Formula; Case; Functional; Remark; Stable charge state across the Si0.75Ge0.25 band gap [e]
Si dangling bond (backed by three O) with Sb in place of the Si near the interface of SiO2 on Si0.75Ge0.25(001) strained to Si; in the amorphous SiO2, 3.6 Å away from interface 2; HSE06; "one site in one model; shallow levels aren't counted"; 0.00